| Crystal | Symmetry | Functional | Remark | Enthalpy of formation [eV/atom] | experimental value |
|---|---|---|---|---|---|
| ordered Hf0.25Ti0.75Se2 | P-43m | GGA-PBEsol | - | -0.83 | - |
| FeCoNi2 intermetallic | F-43m | GGA-PBE | - | 0.03 | - |
| rock-salt ZnO | Fm-3m | LDA | - | -1.58 | ZnO (hexagonal, P63mc): formation enthalpy = -348 kJ/mol, or -1.8 eV/atom (293 K) |
| ordered Ge1.5Si1.5N4 | C2 | PBE+D3(BJ) | doubtful: it includes the strain energy of another functional's geometry | -0.58 | - |
| lead calcium zirconium oxide (PbCaZr2O6) | P4/mmm | SevenNet-l3i5 (machine-learned potential) | - | -2.72 | - |
| Co2Ni2Pd | R-3m | PET-OMat-S (machine-learned potential) | - | 0.08 | - |
| zirconium titanium nitride (Zr2TiN3) | P2/m | LDA | doubtful: it includes the strain energy of another functional's geometry | -2.11 | - |
| InScGaAlSe6 | R3 | GGA-PBE | - | -0.83 | - |